First-principles data

- KLiTe [P4/nmm], ε_biax = +3% in the (001) plane: HSEsol calculated band gap 3.2 eV